First-principles data

Crystal & Method & Result \\
\hline
interface of Hg$_{x}$Zn$_{1-x}$Te (x = 0.0625) with CdS$_{1-x}$Se$_{x}$ (x = 0.8125), (001) orientation, at the in-plane lattice constant of ZnTe & HSE06+SOC & conduction band offset of CdS$_{0.1875}$Se$_{0.8125}$ with respect to Hg$_{0.0625}$Zn$_{0.9375}$Te -1.19 eV; valence band offset of Hg$_{0.0625}$Zn$_{0.9375}$Te with respect to CdS$_{0.1875}$Se$_{0.8125}$ 0.883 eV; theoretical band gap of Hg$_{0.0625}$Zn$_{0.9375}$Te 1.78 eV; theoretical band gap of CdS$_{0.1875}$Se$_{0.8125}$ 1.47 eV \\
β-In0.25Ga1.75O3/β-Al0.5In0.25Ga1.25O3 on β-Al0.25In0.25Ga1.5O3(010) & a dielectric-dependent hybrid+SOC & conduction band offset of β-Al$_{0.5}$In$_{0.25}$Ga$_{1.25}$O$_{3}$ with respect to β-In$_{0.25}$Ga$_{1.75}$O$_{3}$ 0.433 eV; theoretical band gap of β-In$_{0.25}$Ga$_{1.75}$O$_{3}$ 4.79 eV; theoretical band gap of β-Al$_{0.5}$In$_{0.25}$Ga$_{1.25}$O$_{3}$ 5.11 eV \\
interface of In$_{0.0625}$Al$_{0.0625}$Ga$_{0.875}$As with gallium arsenide, (001) orientation, at the in-plane lattice constant of GaAs & HSE06+SOC & conduction band offset of GaAs with respect to In$_{0.0625}$Al$_{0.0625}$Ga$_{0.875}$As 0.0446 eV; valence band offset of In$_{0.0625}$Al$_{0.0625}$Ga$_{0.875}$As with respect to GaAs -0.00412 eV; theoretical band gap of In$_{0.0625}$Al$_{0.0625}$Ga$_{0.875}$As 1.26 eV; theoretical band gap of GaAs 1.30 eV \\
interface of β-Al$_{0.75}$In$_{0.5}$Ga$_{0.75}$O$_{3}$ with β-Al$_{1.25}$In$_{0.25}$Ga$_{0.5}$O$_{3}$, ($\bar{2}$01) orientation, at the in-plane lattice constant of β-Ga$_{2}$O$_{3}$ & a dielectric-dependent hybrid+SOC & conduction band offset of β-Al$_{1.25}$In$_{0.25}$Ga$_{0.5}$O$_{3}$ with respect to β-Al$_{0.75}$In$_{0.5}$Ga$_{0.75}$O$_{3}$ 0.550 eV; theoretical band gap of β-Al$_{0.75}$In$_{0.5}$Ga$_{0.75}$O$_{3}$ 4.97 eV; theoretical band gap of β-Al$_{1.25}$In$_{0.25}$Ga$_{0.5}$O$_{3}$ 5.96 eV \\